tetragonal ZrO2 in P42/nmc, tetragonal cell, [110] tension, otherwise stress-free by DFT (PBEsol) (remark: past the first instability in r2SCAN) → true tensile stress (at 35% tensile strain) 86.5 GPa, true tensile stress (at 37.5% tensile strain) 89.1 GPa, true tensile stress (at 40% tensile strain) 91.1 GPa, true tensile stress (at 42.5% tensile strain) 92.4 GPa, true tensile stress (at 45% tensile strain) 93.1 GPa, true tensile stress (at 47.5% tensile strain) 93.2 GPa
TiN in Fm-3m, ordered alloy with C on 1 of 8 N sites, neutral Ti8N7C cell of symmetry Fm-3m, in tension along [100], other stresses relaxed by RPBE → true tensile stress (at 15% tensile strain) 26.2 GPa, true tensile stress (at 17.5% tensile strain) 25.6 GPa
TiAl in P4/mmm, L10 structure, in uniaxial strain normal to (110), lateral lattice held by r2SCAN meta-GGA (remark: past the first instability in r2SCAN) → true tensile stress (at 30% tensile strain) 21.0 GPa, true tensile stress (at 33% tensile strain) 20.9 GPa, true tensile stress (at 36% tensile strain) 20.7 GPa, true tensile stress (at 39% tensile strain) 20.5 GPa
cubic Ru in Fm-3m, uniaxial deformation normal to the (110) planes, Poisson effect suppressed by DFT (PBEsol) → true tensile stress (at 1.2% tensile strain) 7.37 GPa, true tensile stress (at 3% tensile strain) 17.0 GPa